Computed values

crystal, symmetry, system, functional, remark, result
HfZrO4 (hafnium zirconium oxide), "Pc, No. 7", "vacancy–vacancy complex (V(O)–V(O)), O site with Hf×2, Zr×1 at ⟨d⟩ = 2.11 Å plus O site with Hf×2, Zr×2 at ⟨d⟩ = 2.19 Å, spin moment 0 μB at q = +2, 1 μB at q = +1", HSE06, the host also self-traps holes; such energies were too low in their lab check, vertical photoluminescence energy for hole capture at charge +1 2.66 eV; vertical photoionization energy for hole emission from charge state +2 5.04 eV
bixbyite In2O3, "Ia-3, No. 206", "Zn dopant on an In site (Zn(In)), indium site having 6 oxygen neighbours, mean distance 2.19 Å, excess of spin-up over spin-down worth 2 μB at charge +1 and 1 μB at charge 0", HSE06, the same atoms are lower as another defect; such energies were too low in their lab check, vertical photoluminescence energy for electron capture at charge +1 0.94 eV
antiferrodistortive TiSrO3, -, "Co dopant on a Ti site (Co(Ti)), N↑ − N↓ equivalent to 2 μB at q = +1 and 1 μB at q = 0", DD-r2SCAN, the same atoms are lower as another defect; the spin is unsure; depends on the cell's size; may include a distortion of the host itself; such values missed their lab check, vertical photoluminescence energy for electron capture at charge +1 2.25 eV; vertical photoionization energy for hole emission from charge state +1 1.50 eV
Si, -, "F–C complex (F(i)–C(i)), N↑ − N↓ equivalent to 1 μB at q = 0 and 0 μB at q = -1", r²SCAN, such energies were too low in their lab check, "vertical photoluminescence energy for electron capture at charge 0 0.18 eV; E_opt (vertical), electron photoionization to the conduction band from charge -1 0.35 eV; vertical photoluminescence energy for hole capture at charge -1 0.43 eV; vertical photoionization energy for hole emission from charge state 0 0.59 eV"
beta-Ga2O3, C2/m, "Se on O's site, on the O site with 3 Ga neighbours at a mean 1.91 Å, net spin 1 μB at charge +3 and 0 μB at charge +2", HISS, one charge is never the lowest (negative U); such values missed their lab check, "vertical photoluminescence energy for electron capture at charge +3 2.81 eV; E_opt (vertical), electron photoionization to the conduction band from charge +2 5.29 eV"
MgO (magnesium oxide), -, "Cu dopant on a Mg site (Cu(Mg)), N↑ − N↓ equivalent to 2 μB at q = +1 and 1 μB at q = 0", HISS, such values missed their lab check, "vertical photoluminescence energy for electron capture at charge +1 4.82 eV; E_opt (vertical), electron photoionization to the conduction band from charge 0 7.41 eV; vertical photoluminescence energy for hole capture at charge 0 0.40 eV; vertical photoionization energy for hole emission from charge state +1 2.99 eV"
α-quartz SiO2, P3221, "N on O's site next to interstitial F, net spin 1 μB at charge +1 and 0 μB at charge 0", r²SCAN, such energies were too low in their lab check, vertical photoluminescence energy for electron capture at charge +1 4.21 eV; vertical photoionization energy for hole emission from charge state +1 2.39 eV
wurtzite AlN, P63mc, "Au on Al's site, net spin 3 μB at charge +1 and 2 μB at charge 0", r²SCAN, such energies were too low in their lab check, "vertical photoluminescence energy for electron capture at charge +1 3.64 eV; E_opt (vertical), electron photoionization to the conduction band from charge 0 4.63 eV; vertical photoluminescence energy for hole capture at charge 0 0.27 eV; vertical photoionization energy for hole emission from charge state +1 1.27 eV"
baddeleyite-type HfO2, -, "Lu–In complex (Lu(Hf)–In(Hf)), spin state with total moment 1 μB for defect charge -1 and 0 μB for defect charge -2, metastable form of the defect at charge -1", DD-r2SCAN, one charge is never the lowest (negative U); the pair isn't bound at some charges; such values missed their lab check, vertical photoluminescence energy for electron capture at charge -1 4.03 eV
4H-SiC, -, "O–C complex (O(i)–C(i)), N↑ − N↓ equivalent to 0 μB at q = +2 and 1 μB at q = +1", HSE06, such energies were too low in their lab check, "vertical photoluminescence energy for electron capture at charge +2 1.57 eV; E_opt (vertical), electron photoionization to the conduction band from charge +1 2.43 eV; vertical photoluminescence energy for hole capture at charge +1 0.71 eV; vertical photoionization energy for hole emission from charge state +2 1.57 eV"
GaAs (gallium arsenide), -, "W at an interstitial site (W(i)), N↑ − N↓ equivalent to 2 μB at q = +2 and 1 μB at q = +1", HISS, such values missed their lab check, "vertical photoluminescence energy for electron capture at charge +2 0.87 eV; E_opt (vertical), electron photoionization to the conduction band from charge +1 1.25 eV; vertical photoluminescence energy for hole capture at charge +1 0.47 eV; vertical photoionization energy for hole emission from charge state +2 0.84 eV"
α-Al2O3, -, "C dopant on an O site (C(O)), N↑ − N↓ equivalent to 1 μB at q = +1 and 2 μB at q = 0", HISS, one charge is never the lowest (negative U); a lower electronic state was found; such values missed their lab check, "vertical photoluminescence energy for electron capture at charge +1 0.57 eV; E_opt (vertical), electron photoionization to the conduction band from charge 0 8.10 eV; vertical photoluminescence energy for hole capture at charge 0 1.34 eV; vertical photoionization energy for hole emission from charge state +1 8.87 eV"
GaN (gallium nitride), -, "H–Fe complex (H(i)–Fe(Ga)), spin state with total moment 5 μB for defect charge +1 and 4 μB for defect charge 0, metastable form of the defect at charge +1", HISS, such values missed their lab check, "vertical photoluminescence energy for electron capture at charge +1 1.59 eV; E_opt (vertical), electron photoionization to the conduction band from charge 0 3.64 eV; vertical photoluminescence energy for hole capture at charge 0 0.42 eV; vertical photoionization energy for hole emission from charge state +1 2.47 eV"
monoclinic ZrO2, "P21/c, No. 14", "C at an interstitial site (C(i)), N↑ − N↓ equivalent to 1 μB at q = +1 and 0 μB at q = 0", DD-r2SCAN, one charge is never the lowest (negative U); the host also self-traps holes; such values missed their lab check, vertical photoluminescence energy for hole capture at charge 0 2.64 eV; vertical photoionization energy for hole emission from charge state +1 5.49 eV
cubic Y2O3, Ia-3, "N on O's site, net spin 1 μB at charge +2 and 0 μB at charge +1", DD-r2SCAN, one charge is never the lowest (negative U); the spin is unsure; the host also self-traps holes; such values missed their lab check, vertical photoluminescence energy for hole capture at charge +1 1.40 eV; vertical photoionization energy for hole emission from charge state +2 4.12 eV
β-Si3N4, "P63/m, No. 176", "O–P complex (O(i)–P(Si)), spin state with total moment 0 μB for defect charge +1 and 1 μB for defect charge 0, metastable form of the defect at charge 0", HISS, the pair isn't bound at some charges; such values missed their lab check, "vertical photoluminescence energy for electron capture at charge +1 0.43 eV; E_opt (vertical), electron photoionization to the conduction band from charge 0 3.92 eV; vertical photoluminescence energy for hole capture at charge 0 2.70 eV; vertical photoionization energy for hole emission from charge state +1 6.20 eV"
anatase TiO2, "I41/amd, No. 141", "Mn dopant on a Ti site (Mn(Ti)), N↑ − N↓ equivalent to 3 μB at q = 0 and 4 μB at q = -1", HISS, such values missed their lab check, "vertical photoluminescence energy for electron capture at charge 0 0.69 eV; E_opt (vertical), electron photoionization to the conduction band from charge -1 3.22 eV"
BN, F-43m, "Cr on B's site, net spin 3 μB at charge 0 and 4 μB at charge -1", HISS, such values missed their lab check, "vertical photoluminescence energy for electron capture at charge 0 1.41 eV; E_opt (vertical), electron photoionization to the conduction band from charge -1 2.63 eV; vertical photoluminescence energy for hole capture at charge -1 4.02 eV; vertical photoionization energy for hole emission from charge state 0 5.25 eV"
hexagonal La2O3, -, "Bi dopant on a La site (Bi(La)), N↑ − N↓ equivalent to 0 μB at q = +2 and 1 μB at q = +1", HISS, one charge is never the lowest (negative U); such values missed their lab check, "vertical photoluminescence energy for electron capture at charge +2 1.68 eV; E_opt (vertical), electron photoionization to the conduction band from charge +1 5.71 eV"
GaP (gallium phosphide), -, "Pd dopant on a Ga site (Pd(Ga)), N↑ − N↓ equivalent to 2 μB at q = -1 and 1 μB at q = -2", HISS, the spin is unsure; such values missed their lab check, "vertical photoluminescence energy for electron capture at charge -1 0.75 eV; E_opt (vertical), electron photoionization to the conduction band from charge -2 1.11 eV; vertical photoluminescence energy for hole capture at charge -2 1.43 eV; vertical photoionization energy for hole emission from charge state -1 1.80 eV"
InGaZnO4 (indium gallium zinc oxide), "P2/m, No. 10", "vacancy–Al complex (V(Zn)–Al(Ga)), cation-ordered structure, total magnetic moment 1 μB for q = +1 and 0 μB for q = 0", DD-r2SCAN, one charge is never the lowest (negative U); such values missed their lab check, "vertical photoluminescence energy for electron capture at charge +1 0.55 eV; E_opt (vertical), electron photoionization to the conduction band from charge 0 3.65 eV; vertical photoluminescence energy for hole capture at charge 0 0.43 eV; vertical photoionization energy for hole emission from charge state +1 3.53 eV"